DFT results

When a vacant Cl site in Ca₂VO₄Cl (space group Pbcm) is calculated with r²SCAN with HSE06 band edges (remark: further charges may be stable), the number of unpaired electrons per defect of charge +1 is 0.00 and the number of unpaired electrons per defect of charge 0 is 1.